Simulation summary

compound  symmetry  method  lowest optical phonon at the zone centre (negative if imaginary) [cm⁻¹]  electron-phonon coupling constant λ  electrons' mean free path at 300 K [nm]
Ba2Ag3In  Cm  PBEsol  60.07  0.288  5.882